| Formula | Space group | Theory | Result |
|---|---|---|---|
| MgGa12Al6 | R-3 | r2SCAN meta-GGA | interband contribution to ε2 at 0.5 eV 334; interband contribution to ε2 at 0.75 eV 162; interband contribution to ε2 at 1 eV 96; interband contribution to ε2 at 1.25 eV 60; interband contribution to ε2 at 1.5 eV 38; interband contribution to ε2 at 2 eV 16 |
| CaMoSbO6 | C2/c | r²SCAN+U | Weiss constant θ -5.4 K |
| Sc6Mg3O | R-3m | r2SCAN meta-GGA | mean Bader charge on scandium atoms 0.39 e; mean Bader charge on oxygen atoms -1.63 e |
| Ta5W2 | R-3m | r2SCAN meta-GGA | Ta 5d electron count per atom (filled states) 4.0; mean energy of the filled tantalum 5d states measured from the Fermi level -1.95 eV; W 5d electron count per atom (filled states) 5.0; mean energy of the filled tungsten 5d states measured from the Fermi level -1.97 eV |
| RbNa5P2 | Immm | r²SCAN+rVV10 | NN Na–P separation 2.74 Å; NN Rb–Na separation 3.72 Å |
| TiRuRhPt | Pmmm | r2SCAN meta-GGA | absorption cross section per particle volume (C_abs/V) for a small sphere immersed in water, 400 to 700 nm 6.6 μm²/μm³; absorption cross section per particle volume (C_abs/V) for a small sphere immersed in water, 700 to 1350 nm 3.2 μm²/μm³ |
| C2H18CdN2O12S2 | P-1 | r²SCAN+rVV10 | mh* at 6° from [110] 4.8 m₀; effective hole mass along the ab-plane normal 7.9 m₀; mh* at 4° from [1−10] 27 m₀ |
| LaMgIr | P-62m | r2SCAN meta-GGA | free-carrier plasma frequency 2.46 eV; Fermi velocity vF (rms) 3.05 ×10⁵ m/s; ρ0 × λ 28.3 ×10⁻¹⁶ Ω m²; smallest intraband plasma frequency 2.32 eV; ωp,max 2.72 eV; resistivity–mean free path product along the best axis 26.5 ×10⁻¹⁶ Ω m² |
| Y6PtO12 | R-3 | r2SCAN meta-GGA | mean Bader charge on yttrium atoms 2.23 e; mean Bader charge on platinum atoms 1.98 e; mean Bader charge on oxygen atoms -1.28 e |
| CuZnCr4S8 | F-43m | r2SCAN meta-GGA | magnetization M 0.79 μB/atom |
| Ba3Au5 | Cmcm | r2SCAN meta-GGA | mean Bader charge on barium atoms 1.34 e; mean Bader charge on gold atoms -0.80 e |
| Ca2VPt4Ge3 | P-4m2 | r2SCAN meta-GGA | DOS at EF with SOC 0.48 per eV per atom |
| Sr5In2As6 | Pbam | r²SCAN+rVV10 | average Bader volume of Sr 19.8 Å³; average Bader volume of In 23.4 Å³; average Bader volume of As 37.0 Å³ |
| C16H11BrI2Te | P-1 | r²SCAN+rVV10 | energy above the convex hull 197 meV atom⁻¹; E_coh 4.97 eV per atom; ρ_calc 2.61 g cm⁻³; formation enthalpy with spin-orbit coupling 0.058 eV per atom |
| Ba8IrPd3 | C222 | r2SCAN meta-GGA | average Bader volume of Ba 44.6 Å³; average Bader volume of Ir 41.9 Å³; average Bader volume of Pd 44.9 Å³ |
| NH4BF4 | Pnma | r²SCAN + SOC | SOC-induced valence-band spin splitting 0.00 meV; spin-splitting parameter α of the valence band 0.00 eV Å; SOC-induced conduction-band spin splitting 0.00 meV; spin-splitting parameter α of the conduction band 0.00 eV Å |
| K3PaS8 | I-42m | r²SCAN+rVV10 | nearest-neighbour S–S distance 2.09 Å; NN Pa–S separation 2.69 Å; NN K–S separation 3.17 Å |
| ScZnIn2 | Cmcm | r2SCAN meta-GGA | unscreened intraband plasma energy 4.51 eV; lowest unscreened intraband plasma energy over electric-field directions 4.44 eV; lowest plasmon excitation energy 12.49 eV; −Re(ε)/Im(ε) at a wavelength of 633 nm 0.27; fraction of incident sunlight absorbed by an opaque specimen 36 %; luminous transmittance of a 10 nm thick film 17 % |
| CaZn5 | P6/mmm | r2SCAN meta-GGA | free-carrier plasma frequency 6.19 eV; Fermi velocity vF (rms) 9.06 ×10⁵ m/s; ρ0 × λ 12.3 ×10⁻¹⁶ Ω m²; smallest intraband plasma frequency 5.88 eV; ωp,max 6.77 eV; resistivity–mean free path product along the best axis 11.2 ×10⁻¹⁶ Ω m² |
| MgIrTaO6 | P4_2nm | r2SCAN meta-GGA | band-gap shift per unit pressure 3.6 meV/GPa; calculated derivative of the band gap with respect to ln V -0.73 eV; calculated aV (lowest direct gap) -0.68 eV; logarithmic volume derivative of the magnetic moment 0.15; bulk modulus (K) 201 GPa |
| Nb2V3Ga | R-3m | r2SCAN meta-GGA | unscreened intraband plasma energy 3.83 eV; lowest plasmon excitation energy 19.74 eV; −Re(ε)/Im(ε) at a wavelength of 633 nm 0.13; fraction of incident sunlight absorbed by an opaque specimen 37 %; luminous transmittance of a 10 nm thick film 17 %; width of the hyperbolic region 0.00 eV |
| Sc2MoPt9 | P4/mmm | r2SCAN meta-GGA | DOS at EF with SOC 0.37 per eV per atom |
| Y6Ge2AsTe3 | C2/m | r²SCAN+rVV10 | Ge-site Vzz 0.95 ×10²¹ V/m²; EFG asymmetry parameter η at the Ge site 0.23; magnitude of CQ(Ge) 4.50 MHz; highest-frequency Ge NQR line 0.747 MHz; As-site Vzz 1.00 ×10²¹ V/m²; EFG asymmetry parameter η at the As site 0.80 |
| ThRhH4 | P2_1/m | r2SCAN meta-GGA | NN Rh–H separation 1.73 Å; NN Th–H separation 2.44 Å |